Computed values

1. BiRb2F5 (Cmcm): r2SCAN formation energy -2.80 eV per atom
2. PrCsTe2 (P63/mmc): PBE formation energy -1.42 eV per atom
3. MnSiB (Pmn21), treated as non-magnetic: PBE formation energy -0.08 eV per atom
4. VNaF4 (I41md): r2SCAN+rVV10 formation energy -3.21 eV per atom